Hg₃In₂GaTe₃I₃ [P31m] | RS-DDH | calculated energy gap 1.56 eV